DFT results

hexagonal CrBeCe3S7 [P6_3, #173], calculated at 300 K
functional: r2SCAN meta-GGA
100 × F_cubic/F_harmonic at classical thermal displacements: 19
percent of heat-carrying phonon scattering due to four-phonon processes: 5
tunnelling contribution as a percentage of thermal conductivity: 8

orthorhombic CuCaO2 [Cmcm, #63], calculated at 300 K
functional: r2SCAN meta-GGA
100 × F_cubic/F_harmonic at classical thermal displacements: 17
percent of heat-carrying phonon scattering due to four-phonon processes: 9
tunnelling contribution as a percentage of thermal conductivity: 5

CsGdMo2O8 [P2/c], at 600 K
functional: r2SCAN meta-GGA
100 × F_cubic/F_harmonic at classical thermal displacements: 20
percent of heat-carrying phonon scattering due to four-phonon processes: 23
tunnelling contribution as a percentage of thermal conductivity: 52

monoclinic CrPSe3S [C2/m, #12], calculated at 600 K
functional: r2SCAN+rVV10
100 × F_cubic/F_harmonic at classical thermal displacements: 24
percent of heat-carrying phonon scattering due to four-phonon processes: 16
tunnelling contribution as a percentage of thermal conductivity: 6

Zn2MnPd2O8 [C2/m], at 300 K
functional: r2SCAN meta-GGA
100 × F_cubic/F_harmonic at classical thermal displacements: 14
percent of heat-carrying phonon scattering due to four-phonon processes: 10
tunnelling contribution as a percentage of thermal conductivity: 3

AlCrMoO6 [P42nm], at 600 K
functional: r2SCAN+U
100 × F_cubic/F_harmonic at classical thermal displacements: 19
percent of heat-carrying phonon scattering due to four-phonon processes: 7
tunnelling contribution as a percentage of thermal conductivity: 11

tetragonal MoO5P [P4/n, #85], calculated at 600 K
functional: r2SCAN+U+rVV10
100 × F_cubic/F_harmonic at classical thermal displacements: 18
percent of heat-carrying phonon scattering due to four-phonon processes: 13
tunnelling contribution as a percentage of thermal conductivity: 7

rhombohedral AuCoS2 [R-3m, #166], calculated at 600 K
functional: r2SCAN meta-GGA
100 × F_cubic/F_harmonic at classical thermal displacements: 19
percent of heat-carrying phonon scattering due to four-phonon processes: 24
tunnelling contribution as a percentage of thermal conductivity: 1

hexagonal In2Pt3 [P6_3/mmc, #194], calculated at 300 K
functional: r2SCAN meta-GGA
100 × F_cubic/F_harmonic at classical thermal displacements: 19
percent of heat-carrying phonon scattering due to four-phonon processes: 6
tunnelling contribution as a percentage of thermal conductivity: 7

rhombohedral AlInZn3O6 [R3m, #160], calculated at 300 K
functional: r2SCAN meta-GGA
100 × F_cubic/F_harmonic at classical thermal displacements: 18
percent of heat-carrying phonon scattering due to four-phonon processes: 6
tunnelling contribution as a percentage of thermal conductivity: 1

calcium ferrite-type In2SrO4, calculated at 300 K
functional: r2SCAN meta-GGA
100 × F_cubic/F_harmonic at classical thermal displacements: 16
percent of heat-carrying phonon scattering due to four-phonon processes: 4
tunnelling contribution as a percentage of thermal conductivity: 6

tetragonal SrLi2GeS4 [I-42m, #121], calculated at 600 K
functional: r2SCAN meta-GGA
100 × F_cubic/F_harmonic at classical thermal displacements: 25
percent of heat-carrying phonon scattering due to four-phonon processes: 14
tunnelling contribution as a percentage of thermal conductivity: 14